DFT results

We ran r2SCAN+rVV10 on an F atom (in C5HF6O2; bonded to C; one of 6 alike) of reacted hexafluoroacetylacetone (enol) (split into C5HF6O2 (on N and Si) and H (on N)) on bare β-Si3N4(0001) (coverage 0.67 per nm²) (remark: the surface is metastable, as it has a lower form; other products may be lower) and found that its r(F-C) is 1.34 angstrom and its z coordinate relative to the highest non-hydrogen atom of the slab without adsorbate is 2.0 angstrom.